First-principles data

KLi₂Bi (Pmmn, no. 59) by HSE06 hybrid DFT => calculated smallest direct gap 0.772 eV, hole mass (harmonic mean over directions) 0.236 m_e
AlBN₂ (Pm, no. 6), +1.2% biaxial strain in the (100) plane by DD-PBE0 => calculated smallest direct gap 5.020 eV
Na3LiSe2 (P-4m2) by HSE06 hybrid DFT => calculated smallest direct gap 3.212 eV
8H-ZnS (P63mc) by HSE06 hybrid DFT => calculated smallest direct gap 3.401 eV [measured: band gap 3.83 eV (8H)]
Cs₂HfF₆ (P3̄m1, no. 164) by HSE06 hybrid DFT => calculated smallest direct gap 9.589 eV
Sr₂AlVO₆ (Fm3̄m, no. 225) by HSE06 hybrid DFT => calculated smallest direct gap 2.704 eV
Sr₂PtSe (R3̄m, no. 166), on the lattice of Ba2PtSe by HSE06 hybrid DFT => calculated smallest direct gap 1.879 eV
YScInN₃ (P3m1, no. 156) by DD-RSH-CAM => calculated smallest direct gap 3.240 eV